DFT results

1. WZnN2 in No. 194, -2.25% biaxial strain parallel to (10-10), zero out-of-plane strain: r²SCAN theoretical smallest direct gap 1.948 eV